Computed values

- Ru (P63/mmc), ordered alloy with Cr on 1 of 16 Ru sites, neutral Ru15Cr cell of symmetry P-6m2, in tension along [0001], other stresses relaxed: r²SCAN interatomic distance for the most elongated Ru–Ru neighbor pair under 12.5% tensile strain 3.035 angstrom, interatomic distance for the most elongated Ru–Ru neighbor pair under 15% tensile strain 3.141 angstrom